Simulation summary

Compound	Symmetry	Theory	Remark	Enthalpy of mixing ΔH_mix from the R3m end members InGa4Sb5 and InAl4Sb5 [meV/atom]
monoclinic ordered In0.2Al0.5Ga0.3Sb	Pm	PBE+D3(BJ)	doubtful: it includes the strain energy of another functional's geometry	1.961